Simulation summary

According to r2SCAN molecular dynamics, one impact of a neutral 25 eV Ar atom on Si(100)(2×1)-Cl, one Cl per dimer atom, with F substituted for Cl at 6.8 nm⁻² (incident along the normal, on a line that passes 1.31 Å from Si 2.5 Å below the top and 0.63 Å from Si 3.8 Å below the top, slab at 0 K, depths below the host's highest atom, negative above it) (remark: one trajectory, not a mean) has a depth of the projectile (at 541.1 fs) of 3.21 Å.
At the ωB97M-V/SMD//B3LYP-D4 level, the Si–Si cleavage step in silicon wet etching by aqueous OH⁻ with N(CH3)4⁺ (cluster model SiF3-SiH3) (3 further explicit waters, etchant at 1 mol/L, its parts already together, associative path) (remark: this method missed its lab check; the change with temperature is unreliable) shows a Gibbs energy barrier at 80 °C (largest rise from the reactants or any minimum reached first) of 75.9 kJ/mol and a log10 of the Eyring rate per bond in s⁻¹ (80 °C, 1 mol/L of preassociated etchant) of 1.6.
At the PBEsol ΔSCF on r2SCAN geometries level, an O atom (bonded to 2 Ta at 1.90 to 2.05 Å with an angle of 130°; 1.8 Å from the defect's centre; 3.2 Å into the amorphous Ta2O5 from the electrode's outer plane) at an O vacancy (1.9 Å into the amorphous Ta2O5 from the electrode's outer plane) in a stack of TiN(001)/a-Ta2O5/TiN(001) (+5.2 O/nm²) (remark: atoms' shifts narrowly missed their lab check; one small model of the interface; a lower structure may be missing; the shift's zero is unsure by a few tenths of an eV) shows a core-level O 1s binding-energy shift (relative to the mean line 3 to 5.5 Å from the metal in the amorphous Ta2O5 without the defect) of -0.27 eV, an initial-state part of the O 1s shift (relative to the mean line 3 to 5.5 Å from the metal in the amorphous Ta2O5 without the defect) of -0.20 eV and a final-state (screening) part of the O 1s shift (relative to the mean line 3 to 5.5 Å from the metal in the amorphous Ta2O5 without the defect) of -0.07 eV.
According to PBEsol on r2SCAN geometries, Ru impurity in silver (space group Fm-3m) (remark: the same calculation in r2SCAN missed its lab check on differences between solutes) has an equilibrium activation energy of diffusion by vacancies, from its most stable site of 2.35 eV.
At the HSE06 level, nickel on the hafnium site (NiHf) in hafnon (hafnium silicate) (charge -1, spin 3/2, about Cs symmetry, nucleus: Hf with 8 O at 2.10 to 2.29 Å, 3.5 Å from the atom with the most spin, mean of 2 alike) (remark: hardly checked against measurements for such a metal; the isotropic part lacks core polarization) shows a principal ¹⁷⁷Hf hyperfine value (smallest in size) of -2.31 MHz, a principal ¹⁷⁷Hf hyperfine value (middle in size) of -2.68 MHz and a principal ¹⁷⁷Hf hyperfine value (largest in size) of -2.83 MHz.
At the HSE06 on r2SCAN geometries level, an O atom (bonded to 3 In and 1 Zn; 3.79 Å from the defect) at an O vacancy holding one H (charge +1; as H on metal; the missing O was bonded to 1 In and 3 Zn; nearest metals Zn at 1.9 Å, Zn at 2.3 Å, Zn at 2.5 Å, In at 2.8 Å and Zn at 3.8 Å) in amorphous In-Ga-Zn oxide (In:Ga:Zn = 2:1:2) (remark: such values missed their lab check; a learned potential made the glass) shows a quadrupole coupling C_Q of ¹⁷O of -2.52 MHz.
At the r2SCAN level, interstitial Ti in MoC (space group P-6m2) (remark: not checked against measurements; it pushes an atom of Mo off its site) shows a solution energy (against bulk Ti) of 7.18 eV.
At the HSE06 level, a Ge vacancy near the interface of SiO2 on Si0.5Ge0.5(001) strained to Si (6.4 Å into the Si0.5Ge0.5 from interface 1, at a site bonded to 2 Ge + 2 Si) (remark: one site in one model; a nearby site is lower; a lower state of another sort isn't counted; this method missed its lab check) shows a vertical level above valence band of Si0.5Ge0.5 (charge 0 to -1) of 0.34 eV, a relaxation energy after the vertical transition (charge 0 to -1) of 0.15 eV, a vertical level above valence band of Si0.5Ge0.5 (charge -1 to 0) of 0.04 eV, a relaxation energy after the vertical transition (charge -1 to 0) of 0.15 eV and a mass-weighted displacement ΔQ between the charge states (0/-1) of 2.4 amu^½ Å.
According to PBEsol, P_Ir substitutional defect at the coincidence-site interface of IrAl(110) and Ta-terminated WC-structured TaN(0001) (one solute atom per 1.14 nm², matched at 9:16 surface cells, rotated by 5.9°, TaN strained by -0.4% and -4.2%) (remark: the same calculation in r2SCAN missed its lab check; an idealized interface, with no sites tried inside the TaN; the conductor would break within itself first) has a Rice-Wang change in the work of separation per solute atom (negative if embrittling) (solute on the TaN fracture surface) of -1.85 eV.
According to HSE06 ΔSCF on r2SCAN+rVV10 geometries, a Si atom (in C6H18ClInSbSi2; bonded to 3 C and Sb; one of 2 alike) of the adsorbed product of the step O-InCl2* + Sb(SiMe3)3 → O-InCl(Sb(SiMe3)2)* + SiMe3Cl (earlier: InCl3 monomer binds at O-H and loses Cl as HCl) on (101) surface of α-cristobalite SiO2 with a single-silanol density of 4.9 nm⁻² (coverage 0.61 per nm²) (remark: its lab check passed, but had no case like this; the product may have lower forms; less sure, as electrons probably drifted into a level that the hole pulls down) has a core-level Si 2p3/2 binding energy (from the vacuum level of the adsorbate-free surface, calibrated to one measured line) of 105.69 eV and a core-level Si 2p3/2 binding-energy shift (relative to the substrate's own line) of -3.00 eV.
At the r2SCAN level, scandium interstitial in hydrogenated silicon nitride glass (SiN:H), 20 at.% hydrogen (charge 0, mean over cells' lowest sites) (remark: not checked against measurements; the glass is a bond-switching model; the guest binds to a flaw of the glass in some cells) shows a solution energy (against bulk Sc) of -0.97 eV and a solution energy (against a free Sc atom) of -4.98 eV.
According to ωB97M-V//ωB97X-D3(BJ), the product complex (PC) for AlCl2F + HF → AlClF2 + HCl (protolysis, gas phase) (singlet) (remark: not checked against measurements) has an enthalpy at 298 K relative to the separated reactants of -69.3 kJ/mol.
At the r2SCAN with a full core hole level, an O atom (neighbours Ga at 1.83 Å (which has 4 O), Ga at 1.99 Å (5 O), Zn at 2.09 Å (4 O); 3.23 Å from the defect) at an O vacancy (charge 0; the missing O was bonded to 2 Ga and 1 Zn; nearest metals Zn at 1.3 Å, Ga at 1.5 Å, Ga at 2.9 Å, Ga at 3.2 Å and Ga at 3.3 Å) in amorphous oxide with a metal composition of In:Ga:Zn = 1:4:1 (remark: such values missed their lab check; a learned potential made the glass) shows a shift of the onset of the O K-edge absorption (relative to the same atom without the defect) of -0.42 eV and a shift of the centroid of the O K-edge absorption (relative to the same atom without the defect) of 0.03 eV.
According to PBEsol ΔSCF on r2SCAN+rVV10 geometries, an N atom (bonded to 2 C and Ti, and to Al of the surface; one of 2 alike) of intact adsorbed Ti(NMe2)4 on Al(111) (clean surface) (coverage 0.91 per nm²) (remark: its lab check passed, but had no case like this; partly dissociated, with a bond stretched by over 18%) has a core-level N 1s binding energy (from the Fermi level, calibrated to one measured line) of 398.75 eV.
At the r2SCAN level, a Zn atom (bonded to 3 O; 3.67 Å from the defect) at an O vacancy holding one H (charge +1; as H on metal; the missing O was bonded to 3 Ga; nearest metals Ga at 1.8 Å, Ga at 1.9 Å, Ga at 2.5 Å, Zn at 3.4 Å and Zn at 3.6 Å) in amorphous gallium-zinc oxide (1:2 Ga:Zn) (remark: not checked against measurements; a learned potential made the glass; includes a lasting rearrangement of the glass; without the cell's charged background, about 0.2 eV higher per unit of positive charge; with the core hole its sign may differ) shows an initial-state Zn 1s binding-energy shift (relative to its element's mean in the defect-free film) of 0.79 eV and an initial-state Zn 1s binding-energy shift (relative to the same atom without the defect) of -0.14 eV.
At the HSE06 level, aluminum on the lanthanum site next to nitrogen on the oxygen site (AlLa–NO) in hexagonal lanthanum oxide (space group P-3m1) (charge 0, spin 1/2, on the O site with 6 La at a mean 2.73 Å, about Cs symmetry, nucleus: Al with 4 O at 1.79 to 1.81 Å, part of the defect, 3.57 Å from the atom with the most spin) (remark: this charge is never the stable one) shows a quadrupole coupling eQVzz/h of ²⁷Al of 8.62 MHz, a field-gradient asymmetry η of 0.05 and a net spin on the atom (in its Voronoi cell) of -0.001 electrons.
At the PBEsol ΔSCF on r2SCAN+rVV10 geometries level, a C atom (bonded to 3 H and N; one of 8 alike) of intact adsorbed Hf(NMe2)4 on 0.5 ML O(3-fold hollow)/Mo(110)-(2×1) (coverage 0.89 per nm²) (remark: not checked against measurements; partly dissociated, with a bond stretched by over 18%; at best metastable, as a reacted form is lower; the hole is probably overscreened in this small cell; a charge-transfer final state, so the main line may lie higher) shows a core-level C 1s binding-energy shift (relative to C bonded to 3 H and N in gaseous Hf(NMe2)4, a mean over 8 such atoms, after adding the adsorbate-free surface's work function) of 0.39 eV.
According to binary-encounter-Bethe (BEB) theory on Hartree-Fock orbitals with an ωB97M-V threshold, gaseous SeI2 (name: selenium diiodide) (remark: this method missed its lab check) has a peak total electron-impact ionization cross section of 14.5 Å².
At the LC-ωPBE-D3(BJ)/SMD//B3LYP-D4 level, the breaking of the Sn-O bond in a cluster model of SnO, Sn(OH)-OSnOH, on reaction with F⁻ in the aqueous phase (3 further explicit waters, etchant at 1 mol/L, a path on which the metal first binds the new group) (remark: this method missed its lab check; the metal has fewer neighbors than in many solids, so may react far more easily than its film; the metal may hold too few waters; ωB97M-V's barriers on metals are below measured ones; forms with a further bridge, which can be much lower, were left out) shows a Gibbs energy barrier at 25 °C (largest rise from the reactants or any minimum reached first) of 30.2 kJ/mol and a log10 of the Eyring rate per bond in s⁻¹ (25 °C, 1 mol/L of etchant) of 7.5.
According to HSE06-D3(BJ)//r2SCAN+rVV10, the reaction Zr* + F* + SiH4(g) → ZrH* + SiH3F(g) at a top Zr atom (originally bonded to 6 F; already out on the surface, 6.4 Å from its lattice site) on surface-fluorinated monoclinic ZrO2(-111) (F coverage: 18.0 atoms/nm²) (in a rebuilt form of the surface, 1.33 nm² cell) (remark: not checked against measurements; includes a rearrangement of the surface; the surface has many rebuilt forms, and lower ones may exist; the surface is metastable, as it has a lower form) has a reaction energy of the ligand's uptake of 1.05 eV.
At the HSE06+D3(BJ)//r2SCAN+rVV10 level, titanium cluster (n = 6) on a monolayer MoSe2 support (lowest form found, unreacted with the surface) (remark: the same calculation in r2SCAN+rVV10 missed its lab check; rests on an intact structure that is metastable against reacting with the surface; the program warned about an electronic state) shows a binding energy per atom against isolated adatoms (positive if bound) of 0.95 eV, a binding energy per atom against free atoms (positive if bound) of 2.98 eV and an energy to split into adsorbed clusters of 4 and 2 atoms of 1.85 eV.
At the r2SCAN level, nitrogen substituting for oxygen near the interface of amorphous Al2O3 on amorphous InGaZnO4 (0.4 Å into the amorphous Al2O3 from interface 2, at a site bonded to 2 Al + 2 In) (remark: one site in one model; a metastable level in HSE06; the glass itself may hold the carrier; includes a wider rearrangement of the stack; not converged with the cell's size; an unsure charge correction; the same calculation in HSE06 missed its lab check) shows a transition level above valence band of amorphous InGaZnO4 (+4/+3) of 1.11 eV.
According to HSE06 on r2SCAN geometries, an O atom (neighbours Ga at 1.87 Å (which has 3 O), Zn at 1.87 Å (4 O), Zn at 1.96 Å (4 O); 3.17 Å from the defect) at an O vacancy holding one H (charge 0; as H on metal; the missing O was bonded to 3 Ga; nearest metals Ga at 1.7 Å, Ga at 2.0 Å, Ga at 2.0 Å, Zn at 3.5 Å and Ga at 3.5 Å) in amorphous Ga-Zn oxide (Ga:Zn = 2:1) (remark: a learned potential made the glass; this form is never the stable one in HSE06) has a net s spin on the atom (in its PAW sphere) of 0.008 electrons and a net p spin on the atom (in its PAW sphere) of 0.067 electrons.
According to r2SCAN, V_O+H near the SiO2/4H-SiC polar-face interfaces (3.1 Å into the amorphous SiO2 from interface 1, the Si face, (0001), of 4H-SiC against SiO2) (remark: one site in one model; shallow levels aren't counted) has a stable charge with the Fermi level at the VBM of 4H-SiC of 1 e and a stable charge with the Fermi level at the CBM of 4H-SiC of 0.00 e.